Task: estimate the rev-vdW-DF2 result for atomic H adsorbed on Al-terminated γ-TiAl(110) precovered with 17.5 Al per nm² (1.37 nm² cell).
Answer: closest H(ads)–Al(surf) contact 1.82 Å